When atomic N adsorbed on chlorinated rutile TiO2(110), with 2.6 terminal Cl and 2.6 bridging Cl per nm² (coverage 0.87 per nm²) is calculated with r2SCAN+rVV10 (remark: at best metastable, as a reacted form is lower in r2SCAN+rVV10; a bond of the surface opens), the net atoms-in-molecules (Bader) charge on the adsorbate is -0.28 e, the E$_{vac}$(after adsorption) − E$_{vac}$(before adsorption) is -0.09 eV and the adsorbate magnetic moment, Hirshfeld spin analysis, magnitude is 0.39 μ_B.
We ran ωB97X-D3(BJ) on gaseous SeCl(SH)⁺ (doublet, cation of: chloro(sulfanyl)selenium) and found that its zero-point vibrational energy (ZPVE) is 0.309 eV.
When Si(OEt)4 adsorbed on β-Si3N4(0001) with 6.0 OH and 6.0 NH per nm² (not dissociated, surface concentration 0.67E14 cm-2) is calculated with HSE06-D3//r2SCAN+rVV10 (remark: not checked against measurements; the surface is metastable, as it has a lower form), the adsorption energy E$_{ads}$ (negative = exothermic) is -1.16 eV.
We ran scalar-relativistic CCSD(T) on an isolated neutral N–Pb atom pair (lowest electronic state found, classical scattering, repulsive part of the potential, vs. center-of-mass energy) (remark: not checked against measurements) and found that its momentum-transfer cross section at 100 eV is 3.20 Å², its momentum-transfer cross section at 300 eV is 1.91 Å², its momentum-transfer cross section at 1000 eV is 0.961 Å² and its momentum-transfer cross section at 3000 eV is 0.454 Å².
When the aqueous conversion of [Hf(C2H4NO2)2(OH)2(H2O)] (pentagonal bipyramidal, singlet, ligand bound by 2 amine N and 2 carboxyl O) to [Hf(C2H4NO2)(C2H5NO2)(OH)3(H2O)] (capped octahedral, singlet, ligand bound by 1 amine N and 2 carboxyl O, protonated at amine N) (balanced by liquid water; ligand, in any protonation state: glycinate) is calculated with PBE0-D3(BJ)/SMD//B3LYP-D4 with no outer waters (remark: not checked against measurements), the ΔG⦵ at 25 °C is 20.3 kJ mol⁻¹.
When monolayer H-MoTe2 on a polar monolayer of α-In2Se3-type Ga2S3 (1×1 on 1×1 cells, the polar layer strained to fit, the polar layer's dipole away from H-MoTe2, which lies on its sixfold side) is calculated with optB86b-vdW (remark: not checked against measurements), the E$_v$ vs. top-surface vacuum level is -5.057 eV and the conduction-band minimum (CBM) measured from the upper-surface vacuum level is -4.790 eV.
When the removal of one surface atom as SiBr(g) on Br-covered Si(100) at 6.8 Br atoms/nm², starting from the clean p(2×2) buckled-dimer surface (simulation cell with a 1.18 nm² cross-section parallel to the surface) is calculated with rev-vdW-DF2//r2SCAN+rVV10 (remark: not checked against measurements; an upper bound), the E$_{rem}$, lowest value among the sites found, any ligands sourced from the surface is 5.69 eV.
We ran RPBE on the Σ65 (810)[001] symmetric tilt grain boundary in fcc Al (remark: the same calculation in r2SCAN missed its lab check) and found that its grain boundary formation energy is 0.448 J m-2.